DFT results

Within PBEsol rigid separation, the TiN/HfO₂ (2.2 nm)/SiO₂ (0.7 nm) stack with 1 Al and 2 Zr in the cap plane, 3 vacancies in the oxygen plane, 4 vacancies in the contact plane and 2 O in the second plane is found to have a work of separation of 8.31 J/m².
Within GGA-PBE, CoSi2 on Si, type A, 1/3 P in plane 1, doped to 2.5 × 10²⁰ cm⁻³ is found to have a work of separation of 2.20 J/m².